Compound; System; Functional; Remark; Result
gas-phase reaction Al(CH3CH(CH3)O)(CH3)2 + Si(OH)(CH3)(OSiH3)2 → Al(OSi(CH3)(OSiH3)2)(CH3)2 + CH3CH(CH3)OH; "second reactant: a molecular model of a silanol beside a methyl; surface modeled: a low-k organosilicate"; ωB97X-D3(BJ); "the pair has a much lower bound form, so the molecule may stay on the site instead; the new group bends back onto the metal, which a surface may not allow"; "ΔS_r(T = 298 K, P = 1 bar) -41.7 J/(mol K); change in zero-point energy on reaction 5.4 kJ mol⁻¹"
gaseous SeCl(OMe)⁺; doublet, cation of: chloro(methoxo)selenium; ωB97X-D3(BJ); -; "zero-point energy correction 1.191 eV; lowest vibrational frequency in the harmonic approximation 85 cm-1; highest harmonic frequency 3223 cm-1"